First-principles data

[DFT (LDA)] orthorhombic Br3CdIn [Pnma], using the MgInBr3 cell parameters: directional harmonic mean hole mass ⟨1/mh*⟩⁻¹ = 0.932 m_0
[LAK] Pt5CuP [P4/mmm] (remark: doubtful: it includes the strain energy of another functional's geometry): formation enthalpy = -0.29 eV atom⁻¹
[DFT-PBEsol] hexagonal Al3Ir2RuSc3 [P-62m], under uniaxial strain of -1.2% in the [0001] direction (remark: doubtful): near-Fermi-level density of states (DOS, window half-width ≈ 0.2 eV) = 0.778 states/eV per atom
[DFT-r2SCAN] orthorhombic Ba3O9Ti2Zr [Pmm2], P = 3 GPa: a-axis lattice constant = 4.056 Å, unit cell dimension b = 12.04 Å, cell parameter along the c axis = 4.117 Å, volumetric mass density = 6.134 g cm⁻³, mean nearest-neighbour distance = 2.119 Å
[DFT-PBEsol] tetragonal Al5Pt4Ta [P4/mmm]: computed E_gap = 0.00 eV
[DFT-PBEsol] rhombohedral Ga2O6PtSr [R-3]: directional harmonic mean hole mass ⟨1/mh*⟩⁻¹ = 2.237 m_0, Hill-averaged shear modulus GH = 53.82 GPa, Young's modulus (Voigt–Reuss–Hill average) = 139.2 GPa, elastic stiffness c11 = 260.1 GPa, elastic stiffness c12 = 88.95 GPa
[DFT-r2SCAN] monoclinic Ag3Al4Co6Rh3 [Cm]: computed E_gap = 0.00 eV
[DFT-r2SCAN] monoclinic Cu5Pd2 [C2/c]: V/N = 12.6 Å^3/atom
[MEAM (force field)] orthorhombic CoMn5 [Amm2]: compression modulus = 148 GPa
[rVV10] monoclinic ReTa4Te10 [Cm]: V/N = 27.7 Å^3/atom
[DFT-HSE06] tetragonal Cu2HfMnS4 [I-42m], (010) plane strained biaxially by +2%: a-axis lattice constant = 8.029 Å, unit cell dimension b = 7.726 Å, cell parameter along the c axis = 10.97 Å, volumetric mass density = 4.772 g cm⁻³, mean nearest-neighbour distance = 2.383 Å, shortest bond length from Hf to its first coordination sphere = 2.408 Å
[r²SCAN+D3(BJ)] α-Cl6W, +4.5% [1-100]/[11-20] shear strain (remark: doubtful): CBM effective mass = 1.13 m_0
[r²SCAN+D3(BJ)-ATM] triclinic C6H11NSe5 [P1], P = 4 GPa (remark: doubtful): directional harmonic mean hole mass ⟨1/mh*⟩⁻¹ = 2.194 m_0
[DFT-HSE06] Ca4Cu8SnGeAs6 [I-42m]: V/N = 18.2 Å^3/atom
[r²SCAN+rVV10] CoNi3 [P-6m2], +1.5% biaxial strain in the (0001) plane, other dimensions held: computed E_gap = 0.00 eV
[DFT-HSE06] orthorhombic Cu3W [Pmmn], using the WNi3 cell parameters: computed E_gap = 0.00 eV
[DFT-r2SCAN] orthorhombic ordered Cd0.75Hg0.25Te [Pmm2]: directional harmonic mean hole mass ⟨1/mh*⟩⁻¹ = 0.144 m_0
[DFT-HSE06] LiTaOsSn [F-43m]: CBM effective mass = 0.42 m_0
[PET-OMat-S (machine-learned potential)] tetragonal Pt6SnTi [P4/mmm]: lowest optical phonon frequency at Γ (imaginary shown as negative) = 64.73 cm-1
[PET-OMat-S (machine-learned potential)] tetragonal AuBiSn2 [P4/mmm]: formation enthalpy = -0.03 eV atom⁻¹
[DFT-r2SCAN] trigonal CaF6LuNa [P3]: V/N = 11.8 Å^3/atom
[DFT-HSE06] monoclinic Ag2CdCl4 [C2/m] (remark: doubtful: it includes the strain energy of another functional's geometry): formation enthalpy = -0.83 eV atom⁻¹
[r²SCAN+SOC] tetragonal Hf3Y4 [I4/mmm], (001) plane strained biaxially by +3% (remark: doubtful: the average over energy may be far from the value at the Fermi level itself, and can even change the other way): near-Fermi-level density of states (DOS, window half-width ≈ 0.2 eV) = 1.553 states/eV per atom
[PET-MAD-S 1.6 (machine-learned potential)] RaN2 [C2/c], +1.5% biaxial strain in the (010) plane: energy difference ΔE with respect to the unstrained lattice = 1.423 meV atom⁻¹, ⟨σ∥⟩ (tension positive) = 0.763 GPa